Simulation summary

- WNiPt6 (I4/mmm): r2SCAN meta-GGA K<sub>0</sub> 271 GPa
- MnCoNi<sub>4</sub> (Pmmm): r2SCAN meta-GGA K<sub>0</sub> 190 GPa
- La8SiSe4S3 (R-3m): r2SCAN+rVV10 K<sub>0</sub> 76 GPa
- MnNiSi<sub>2</sub> (P2<sub>1</sub>): r2SCAN meta-GGA K<sub>0</sub> 185 GPa
- Mg2WMoN4 (P-6m2): r2SCAN meta-GGA K<sub>0</sub> 272 GPa
- Ni2Pt7 (P-31m): r2SCAN meta-GGA K<sub>0</sub> 247 GPa
- Au5Zn2 (C2/c): r2SCAN meta-GGA K<sub>0</sub> 128 GPa
- Zn<sub>3</sub>Al<sub>2</sub> (R-3m): r2SCAN meta-GGA K<sub>0</sub> 87 GPa
- SrCoRuP<sub>2</sub> (I-4m2): r2SCAN meta-GGA K<sub>0</sub> 102 GPa
- HfTiN (Cmmm): r2SCAN meta-GGA K<sub>0</sub> 208 GPa
- La<sub>7</sub>Ni<sub>16</sub> (I-42m): r2SCAN meta-GGA K<sub>0</sub> 106 GPa
- Fe<sub>7</sub>Pt (Im-3m): r2SCAN meta-GGA K<sub>0</sub> 196 GPa
- Sc<sub>3</sub>Au<sub>4</sub>Ge<sub>2</sub> (P-62m): r2SCAN meta-GGA K<sub>0</sub> 122 GPa
- RuSbTe (Pmn2<sub>1</sub>): r2SCAN meta-GGA K<sub>0</sub> 115 GPa
- Ba2Sr2Au (P4/mmm): r2SCAN meta-GGA K<sub>0</sub> 17 GPa
- Y<sub>8</sub>AsP<sub>4</sub>S<sub>3</sub> (R-3m): r2SCAN meta-GGA K<sub>0</sub> 91 GPa
- Ca<sub>3</sub>ScTa<sub>3</sub>N<sub>8</sub> (R-3m): r2SCAN meta-GGA K<sub>0</sub> 178 GPa
- ScAl<sub>3</sub> (P6<sub>3</sub>/mmc): r2SCAN meta-GGA K<sub>0</sub> 89 GPa [experimental value: ScAl3 (L1_2, Pm-3m): bulk modulus = 99 GPa (298 K)]
- Ca2ZnSn3 (P63/mmc): r2SCAN meta-GGA K<sub>0</sub> 43 GPa
- D8₈ Mn<sub>5</sub>Si<sub>3</sub>: r2SCAN meta-GGA K<sub>0</sub> 147 GPa
- Na<sub>3</sub>Ba<sub>2</sub>B<sub>6</sub>O<sub>12</sub>F (P6<sub>3</sub>/m): r2SCAN meta-GGA K<sub>0</sub> 56 GPa
- Pt5GaAs (P4/mmm): r2SCAN meta-GGA K<sub>0</sub> 216 GPa
- Pd5AuAs (P4/mmm): r2SCAN meta-GGA K<sub>0</sub> 163 GPa
- SrGa<sub>4</sub>O<sub>7</sub> (C2/c): r2SCAN meta-GGA K<sub>0</sub> 102 GPa